Computed values

We ran r2SCAN on Mo4IrCoSi2 (space group P-4m2, No. 115) and found that its E_f is -0.1 eV/atom.
We ran PET-OMAD-S (machine-learned potential) on GST124 (space group I-4m2, No. 119) and found that its E_f is 0.0 eV/atom. When GeSb2Te4 (layered tetradymite-like, R-3m) is measured, the formation enthalpy is -79.14 kJ/mol (298 K, silver-saturated, extrapolated from 455-505 K, EMF of galvanic cells).
When BaLi4Bi2 (space group R-3m, No. 166) is calculated with SCAN+rVV10, the E_f is -0.8 eV/atom.
We ran MACE-MPA-0 (machine-learned potential) on SnGeSSe (space group P2/m, No. 10) and found that its E_f is -0.3 eV/atom.
We ran LDA on ScRhSi (space group Pnma, No. 62) (remark: doubtful: it includes the strain energy of another functional's geometry) and found that its E_f is -1.2 eV/atom.
When CoPb2 (space group C2/m, No. 12) is calculated with PET-OMat-S (machine-learned potential), the E_f is 0.3 eV/atom.
We ran rMS-RPBEl on Ti6IrS2 (space group P-62m, No. 189) (remark: doubtful: it includes the strain energy of another functional's geometry) and found that its E_f is -0.8 eV/atom.
When GaAg3 (space group P63/mmc) is calculated with r2SCAN, the E_f is 0.0 eV/atom.
When AgCuIn (space group I4/mmm) is calculated with PET-MAD-S 1.6 (machine-learned potential), the E_f is 0.1 eV/atom.
When SnPt2SeS2 (space group C2/m, No. 12) is calculated with r2SCAN, the E_f is -0.5 eV/atom.
We ran PET-MAD-S 1.6 (machine-learned potential) on Cd3SnPb2As3Sb3 (space group Cm, No. 8) and found that its E_f is -0.1 eV/atom.
We ran r2SCAN on Mg2LaRh (space group Cmcm, No. 63) (remark: doubtful: it relaxed to a cell whose proportions differ from the given one's by over 8%) and found that its E_f is -0.5 eV/atom.